bare Ru(0001), reaction RuCpEt(CO)2 → Ru(C5H5)Et(CO)* + CO* (RuCpEt(CO)2 = dicarbonyl(cyclopentadienyl)(ethyl)ruthenium) at a full inhibitor layer of aniline (bound by aniline → C6H6N* + ½ H2; 1.9 per nm²), 1.57 nm² cell; r²SCAN+rVV10 (remark: the inhibitors move aside, over an unknown barrier); shorter active Ru-C distance in the transition state: 1.85 Å; longer reacting Ru-C distance at the transition state: 2.59 Å